Calculated properties

| Crystal | Space group | System | Theory | Remark | Defect formation energy [eV] |
|---|---|---|---|---|---|
| potassium tetrafluoroaurate (KAuF4) | I4/mcm | neutral F self-interstitial (F_i), 24-atom cell, from the pure elements | optB88-vdW | doubtful: it includes the strain energy of another functional's geometry | 0.1 |